DFT results

Formula & System & Theory & Remark & Migration barrier of the Al_Rh–V_Rh complex in the [1̄01] direction [eV] & Migration barrier of the Al_Rh–V_Rh complex in the [12̄1] direction [eV] & Barrier to aluminum migration by an interstitial or interstitialcy mechanism along [1̄01] [eV] & Barrier to aluminum migration by an interstitial or interstitialcy mechanism along [12̄1] [eV] \\
\hline
aluminum interfacial diffusion at the coincidence-lattice interface of Rh(111) against Si₃N₄(0001) in its β phase & matched at 25:3 surface cells, rotated by 30°, Si3N4 strained by 2% and 2% & RPBE & the same calculation in r2SCAN missed its lab check; an idealized interface & 1.70 & 1.70 & 1.96 & 1.96 \\